Calculated properties

## ordered Cd0.8Zn0.2Se in #82, (001)-plane biaxial strain: -3.6%, cell clamped out of plane
SCAN0 results
calculated energy gap: 2.59 eV